First-principles data

According to PBE, Al5P3As2 in R3m (same cell size and shape as Ga5P3As2) has a conduction-band effective mass of 0.33 m0.
At the HSE06 level, a sheet of Al2SeS (+6% biaxial strain in its plane) shows a calculated direct band gap of 2.601 eV.